Task: estimate the hybrid DFT (HSE06) result for the Ag₅(PO₄)Se(101) surface [P4/nmm, #129] (terminated by 2 O, with O beneath, from the bulk band edges).
Answer: electron affinity 4.76 eV

Task: estimate the r2SCAN+rVV10 result for the Nb₂SiTe₄(001) surface [P2₁/c, #14] (terminated by 2 Te, with Nb₂Si beneath, from the bulk band edges).
Answer: electron affinity 4.30 eV

Q: What does DFT (r2SCAN) give for the (0001) face of stronadelphite (Sr₅(PO₄)₃F) (terminated by half a layer of Sr, with 3 O beneath, from the bulk band edges)?
A: The electron affinity is -0.35 eV.

Q: What does hybrid DFT (HSE06) give for the Ca₅SnTe₆(101) surface [C2/m, #12] (terminated by Ca₂Te₂ (out of Ca₅SnTe₆), with Ca₅SnTe₆ beneath, from the bulk band edges)?
A: The electron affinity is 2.30 eV.